DFT results

## low-density non-crystalline InGaZnO4 (mass density 4.75 g/cm³), H atom (of a hydroxyl; nearest O at 0.963 and 2.87 Å; its O has Zn at 1.96 Å (which has 4 O), In at 2.22 Å (5 O)) at interstitial H (charge -1; as a hydroxyl; nearest metals Zn at 2.4 Å, In at 2.7 Å, Ga at 3.0 Å, Zn at 3.4 Å and Zn at 4.0 Å)
HSE06 on r²SCAN geometries results
remark: such values missed their lab check, which had only other elements; a learned potential made the glass; metals trap two of the electrons, and in HSE06 such forms are almost never as stable as charge +1; includes a lasting rearrangement of the glass
quadrupole coupling C_Q of ²H: 0.319 MHz
field-gradient asymmetry η: 0.02